DFT results

SiGe (#156), V_Si^0 (site 1 of 4), 32-site supercell, μ_Si at the Si-rich limit by DFT-r2SCAN (remark: doubtful: it includes the strain energy of another functional's geometry) => ΔEf 2.92 eV
La3TiAl2O9 (P-3m1) by SevenNet-0 (machine-learned potential) => Hill shear modulus 70.65 GPa, Young's modulus E in the Hill approximation 186.8 GPa, highest phonon frequency at q = 0 for the cell used in the calculation 727.2 cm^-1, E_mix (ref. LaAlO3 and LaTiO3, both Pm-3m) 11.50 meV/atom, Poisson's ratio from the Hill-averaged bulk and shear moduli 0.322, vL (polycrystal) 6.501 km/s